Formula; Space group; System; Functional; Result
(010)-oriented CoGe4La2Pt surface; #38; 8.6 Å film; SevenNet-0 (machine-learned potential); surface energy per unit area 0.86 J/m²
BaMg2Au4Zn; R-3m; Al substituting for Mg, 25% Al; r2SCAN meta-GGA; "cell parameter a 4.503 Å; c 29.34 Å; average nearest-neighbor distance at the 7-coordinate dopant site 2.725 Å; relative change in volume per atom -1.005 %"